DFT results

transition-state theory on optB88-vdW//r2SCAN+rVV10 run on bare Ru(0001), reaction HexSH → C6H13S* + H* (HexSH = hexanethiol), 1.01 nm² cell, gas at 10 Pa (remark: r2SCAN+rVV10 missed its lab check on sticking probabilities; an upper limit; no saddle was found) finished: log10 of the net rate per site in s⁻¹, ignoring competing reactions (150 °C) = 4.4, log10 of the net rate per site in s⁻¹, ignoring competing reactions (250 °C) = 4.3, log10 of the net rate per site in s⁻¹, ignoring competing reactions (350 °C) = 4.3, log10 of the net rate per site in s⁻¹, ignoring competing reactions (450 °C) = 4.3
transition-state theory on optB88-vdW//r2SCAN+rVV10 run on Al2O3 (amorphous, bare surface), reaction MoF6 → MoF5* + F*, 1.11 nm² cell, gas at 10 Pa (remark: r2SCAN+rVV10 missed its lab check on sticking probabilities; a higher saddle may lie on the way; one patch of a glass that a learned potential made; the adsorbed molecule has a nearly broken bond; the product can fall back, so it assumes a further step that takes 1 s) finished: log10 of the net rate per site in s⁻¹, ignoring competing reactions (150 °C) = 2.7, log10 of the net rate per site in s⁻¹, ignoring competing reactions (250 °C) = 2.5, log10 of the net rate per site in s⁻¹, ignoring competing reactions (350 °C) = 2.3, log10 of the net rate per site in s⁻¹, ignoring competing reactions (450 °C) = 2.2
transition-state theory on rev-vdW-DF2//r2SCAN+rVV10 run on amorphous SiO2 with 4.1 OH per nm², carrying the product of O-H* + Mo(C6H6)2 → O-Mo(C6H6)(C6H6·H)*, reaction Mo(C6H6)(C6H6·H)* + H2 → MoH(C6H6)(C6H6·H)* + H* (with that H on an atom that held the fragment, and then MoC12H14 leaves to the gas), 1.45 nm² cell, gas at 10 Pa (remark: not checked against measurements; a lower path may exist; an upper limit; one patch of a glass that a learned potential made; the precursor's own reaction is doubtful; the slab has a lower form; with estimated vibrations) finished: log10 of the net rate per site in s⁻¹, ignoring competing reactions (150 °C) = -5.2, log10 of the net rate per site in s⁻¹, ignoring competing reactions (250 °C) = -3.1, log10 of the net rate per site in s⁻¹, ignoring competing reactions (350 °C) = -2.0, log10 of the net rate per site in s⁻¹, ignoring competing reactions (450 °C) = -1.2
transition-state theory on r2SCAN+rVV10 run on bare (111) face of copper, reaction CHO2* → H* + CO2 at a full inhibitor layer of HCOOH (bound by HCOOH → CHO2* + ½ H2; 6.7 per nm²), 1.48 nm² cell (remark: this method missed its lab check on layers' densities and losses; a higher saddle may lie on the way; other bonds change too) finished: log10 of the net rate per site in s⁻¹, ignoring competing reactions (150 °C) = 3.9, log10 of the net rate per site in s⁻¹, ignoring competing reactions (250 °C) = 5.8, log10 of the net rate per site in s⁻¹, ignoring competing reactions (350 °C) = 7.1, log10 of the net rate per site in s⁻¹, ignoring competing reactions (450 °C) = 8.0
transition-state theory on optB88-vdW//r2SCAN+rVV10 run on a-Si3N4 slab terminated by NH2 (4.3 nm⁻²) and NH (4.3 nm⁻²), reaction [C5H7O2]* + Ru(dmbd)(CO)3 → [C5H7O2]Ru(dmbd)(CO)2* + CO (Ru(dmbd)(CO)3 = tricarbonyl(2,3-dimethylbutadiene)ruthenium) at a full inhibitor layer of acetylacetone (enol) (bound by Hacac + NH2* → C5H7O2* + NH3; 3.4 per nm²), 1.16 nm² cell, gas at 10 Pa (remark: not checked against measurements; an unconfirmed saddle; its edge-sharing tetrahedra may be unusually reactive; one patch of a glass that a learned potential made; the slab has a lower form; with estimated vibrations) finished: log10 of the net rate per site in s⁻¹, ignoring competing reactions (150 °C) = -10.3, log10 of the net rate per site in s⁻¹, ignoring competing reactions (250 °C) = -8.4, log10 of the net rate per site in s⁻¹, ignoring competing reactions (350 °C) = -7.1
transition-state theory on r2SCAN+rVV10 run on amorphous HfO2 surface with an OH density of 6.7 nm⁻², reaction O-H* + BuCHCH2 → O-(BuCHCH2·H)* (BuCHCH2 = 1-hexene), 1.19 nm² cell, gas at 10 Pa (remark: this method missed its lab check on sticking probabilities; includes a surface proton's move; one patch of a glass that a learned potential made; the product can fall back, so it assumes a further step that takes 1 s) finished: log10 of the net rate per site in s⁻¹, ignoring competing reactions (150 °C) = -11.8, log10 of the net rate per site in s⁻¹, ignoring competing reactions (250 °C) = -10.1, log10 of the net rate per site in s⁻¹, ignoring competing reactions (350 °C) = -10.3, log10 of the net rate per site in s⁻¹, ignoring competing reactions (450 °C) = -11.0
transition-state theory on r2SCAN+rVV10 run on bare (110) face of molybdenum, reaction [C4H7O]* + Mo(cht)(CO)3 → [C4H7O]Mo(cht)(CO)2* + CO (Mo(cht)(CO)3 = tricarbonyl(cycloheptatriene)molybdenum) at a full inhibitor layer of butanal (bound by butanal → C4H7O* + ½ H2; 5.9 per nm²), 1.54 nm² cell, gas at 10 Pa (remark: not checked against measurements; from a constrained structure, not a true saddle; the final products' energy is unknown; with estimated vibrations) finished: log10 of the net rate per site in s⁻¹, ignoring competing reactions (150 °C) = -45.0, log10 of the net rate per site in s⁻¹, ignoring competing reactions (250 °C) = -37.2, log10 of the net rate per site in s⁻¹, ignoring competing reactions (350 °C) = -31.9
transition-state theory on HSE06-D3(BJ)//r2SCAN+rVV10 run on a-WO3 surface (4.1 OH nm⁻²) representing the native oxide of tungsten, reaction O-H* + HfCl4 → O-HfCl3* + HCl at a full inhibitor layer of (dimethylamino)trimethylsilane (bound by SiMe3(NMe2) + H* → SiC3H9* + C2H7N; 2.7 per nm²), 1.46 nm² cell, gas at 10 Pa (remark: not checked against measurements; from a constrained structure, not a true saddle; one patch of a glass that a learned potential made; the true top may be higher; with estimated vibrations) finished: log10 of the net rate per site in s⁻¹, ignoring competing reactions (150 °C) = -16.9, log10 of the net rate per site in s⁻¹, ignoring competing reactions (250 °C) = -13.8, log10 of the net rate per site in s⁻¹, ignoring competing reactions (350 °C) = -11.7
transition-state theory on optB88-vdW//r2SCAN+rVV10 run on bare W(110), reaction Mo(NtBu)2(NMe2)2 → Mo(NtBu)(NMe2)2* + NtBu* (Mo(NtBu)2(NMe2)2 = bis(tert-butylimido)bis(dimethylamido)molybdenum) at a full inhibitor layer of pyridine (bound by pyridine → C5H4N* + ½ H2; 4.7 per nm²), 1.48 nm² cell, gas at 10 Pa (remark: not checked against measurements; a surface atom is drawn up, over an unknown barrier; from a constrained structure, not a true saddle; the final products' energy is unknown; with estimated vibrations) finished: log10 of the net rate per site in s⁻¹, ignoring competing reactions (150 °C) = -66.0, log10 of the net rate per site in s⁻¹, ignoring competing reactions (250 °C) = -54.7, log10 of the net rate per site in s⁻¹, ignoring competing reactions (350 °C) = -47.0
transition-state theory on optB88-vdW//r2SCAN+rVV10 run on amorphous TiO2 surface with an OH density of 4.1 nm⁻², reaction C4H12NSi* + H2 → C4H13NSi + H* at a full inhibitor layer of bis(dimethylamino)dimethylsilane (bound by SiMe2(NMe2)2 + H* → SiC4H12N* + C2H7N; 2.0 per nm²), 1.46 nm² cell, gas at 10 Pa (remark: r2SCAN+rVV10 missed its lab check on layers' densities and losses; one patch of a glass that a learned potential made; the loss may only thin the layer; the saddle covers only part of the step; with estimated vibrations) finished: log10 of the net rate per site in s⁻¹, ignoring competing reactions (150 °C) = -23.4, log10 of the net rate per site in s⁻¹, ignoring competing reactions (250 °C) = -18.5, log10 of the net rate per site in s⁻¹, ignoring competing reactions (350 °C) = -15.3, log10 of the net rate per site in s⁻¹, ignoring competing reactions (450 °C) = -12.9
transition-state theory on optB88-vdW//r2SCAN+rVV10 run on clean (100) surface of TiN, reaction WF6 → WF6* (between the inhibitors) at a full inhibitor layer of butanethiol (bound by BuSH → C4H9S* + ½ H2; 5.6 per nm²), less one molecule per cell,, 1.78 nm² cell, gas at 10 Pa (remark: not checked against measurements; from a constrained structure, not a true saddle; the inhibitors move aside, over an unknown barrier; the product can fall back, so it assumes a further step that takes 1 s; the reference layer relaxed to a lower form; the top may be a constrained point on the way into the layer; with estimated vibrations) finished: log10 of the net rate per site in s⁻¹, ignoring competing reactions (250 °C) = 0.5, log10 of the net rate per site in s⁻¹, ignoring competing reactions (400 °C) = -2.7, log10 of the net rate per site in s⁻¹, ignoring competing reactions (550 °C) = -4.8